{"formula": "GeS", "sg": "No. 11", "case": "phosphorus at the sulfur position", "xc": "hybrid DFT (HSE06)", "remark": "The perfect crystal gains by a distortion that a defect or a carrier set off in another calculation, so it is probably unstable at 0 K, and these numbers are for the undistorted form", "acceptor ionization energy (0/−) [eV]": 0.00, "(0/−) CTL below the CBM [eV]": 0.47}